crystal  symmetry  method  formation energy from the elements [eV/atom]
Cu$_2$SnO$_5$  C2/c, #15  r2SCAN+rVV10  -1.06
ZrFeRu$_2$B$_2$  P$\bar{6}$m2, #187  r2SCAN  0.03
SrSc2O2  C2/m  r2SCAN  -2.42
Cu2Mo2O5  Pmma  r2SCAN  -1.57